Ti₂Si₂O₇ (#12) (wavelength: 589) was studied in HSE06 with independent particles, at 589 nm, where its refractive index at 589 nm, if that lies below the direct gap, on HSE06's bands equals 1.82 and its birefringence at 589 nm, if that lies below the direct gap, on HSE06's bands equals 0.088. Within HSE06+D3, ilmenite AgSbO3 (R-3) is found to have a net magnetic moment of 0.00 μB/atom.